DFT results

Q: What does PET-OMAD-S (machine-learned potential) give for infinite-layer SrCuO2 [P4/mmm] ((001)-plane biaxial strain: +1.6%)?
A: The lowest q = 0 optical phonon frequency ν_opt (minus sign if imaginary) is 141.4 cm⁻¹.

Q: What does GGA-PBEsol give for BeO [P63/m]?
A: The lowest q = 0 optical phonon frequency ν_opt (minus sign if imaginary) is 238.1 cm⁻¹, the directionally averaged lattice thermal conductivity κ_L at room temperature is 87.76 W/m-K, the κ_lat ⊥ c at room temperature is 58.89 W/m-K, the lattice thermal conductivity κ_L along c at room temperature is 145.5 W/m-K and the Tr(κ_L)/3 at room temperature with zero isotopic mass variance is 88.03 W/m-K.
Experimentally, BeO (P63mc) has a thermal conductivity of 220 W/(m K) and a thermal conductivity of 2.5 W/(cm K) (approximate). Experimentally, BeO (bromellite, P63mc) has a thermal conductivity of 370 W/(m K) (in the basal plane).

Task: estimate the r2SCAN+D3(BJ) result for TeSe3O8 [Ama2] (-2% uniaxial strain along [010]).
Answer: lowest q = 0 optical phonon frequency ν_opt (minus sign if imaginary) 33.52 cm⁻¹

Task: estimate the r²SCAN result for Ti8Pd [I4/mmm].
Answer: lowest q = 0 optical phonon frequency ν_opt (minus sign if imaginary) -121.2 cm⁻¹

Q: What does GGA-PBEsol give for Pd2Fe7 [P-31m] (on the lattice of Co2Fe7) (remark: doubtful: the cells may be in different spin or electronic states, so their differences needn't come from the stated change)?
A: The lowest q = 0 optical phonon frequency ν_opt (minus sign if imaginary) is 134.0 cm⁻¹.

Task: estimate the r²SCAN result for Pd9CdIn2 [P-3m1].
Answer: lowest q = 0 optical phonon frequency ν_opt (minus sign if imaginary) 69.12 cm⁻¹

Task: estimate the r²SCAN result for LaTi2Ni [P4/mmm].
Answer: lowest q = 0 optical phonon frequency ν_opt (minus sign if imaginary) 68.48 cm⁻¹

Task: estimate the r²SCAN result for HfAl2Mn3 [P4/mmm] (+3.6% shear, axes [100] and [001]).
Answer: lowest q = 0 optical phonon frequency ν_opt (minus sign if imaginary) 114.5 cm⁻¹

Q: What does N12 give for PdCu3 [I4/mmm]?
A: The lowest q = 0 optical phonon frequency ν_opt (minus sign if imaginary) is 136.7 cm⁻¹.

Task: estimate the PET-OMAD-S (machine-learned potential) result for AgSnF6 [P-1] ((001)-plane biaxial strain: -1.5%).
Answer: lowest q = 0 optical phonon frequency ν_opt (minus sign if imaginary) 78.71 cm⁻¹

Q: What does r²SCAN give for MAX-phase V2GaC (uniaxially strained by +1.2% along [11-20])?
A: The lowest q = 0 optical phonon frequency ν_opt (minus sign if imaginary) is 99.36 cm⁻¹.

Task: estimate the PET-MAD-S 1.6 (machine-learned potential) result for Na2AcYS4 [P2/m] (P = 1.5 GPa).
Answer: lowest q = 0 optical phonon frequency ν_opt (minus sign if imaginary) 58.56 cm⁻¹

Q: What does GGA-PBEsol give for spinel CdIn2O4 ((110)-plane biaxial strain: -2%)?
A: The lowest q = 0 optical phonon frequency ν_opt (minus sign if imaginary) is 75.25 cm⁻¹.

Task: estimate the PET-MAD-S 1.6 (machine-learned potential) result for Ba2Zn2BiSbF2 [P4mm].
Answer: lowest q = 0 optical phonon frequency ν_opt (minus sign if imaginary) 49.24 cm⁻¹

Task: estimate the MACE-MPA-0 (machine-learned potential) result for AuGaS2 [R-3m].
Answer: lowest q = 0 optical phonon frequency ν_opt (minus sign if imaginary) 65.15 cm⁻¹

Task: estimate the r²SCAN result for Na2ScInCl6 [R3] (fixed Na2ScInBr6 cell).
Answer: lowest q = 0 optical phonon frequency ν_opt (minus sign if imaginary) 28.25 cm⁻¹, direction-averaged optical dielectric constant 2.821, directionally averaged long-wavelength refractive index 1.679 and double refraction (n_e − n_o) -0.030